DFT results

According to GGA-PBE, Zn3Ga2GeO8 (space group Cm) (remark: doubtful) has a hole mass (harmonic mean over directions) of 1.214 m_e.
At the GGA-PBE level, F incorporated on the O sublattice (FO) in t-hafnium dioxide (-3% equibiaxial strain parallel to (001), F doping level 6.25%) shows a lattice constant a of 3.481 Å, a lattice constant c of 5.348 Å, a mean distance from the doped site to its 2 nearest neighbours of 2.081 Å and a change in volume per atom of 0.111 %.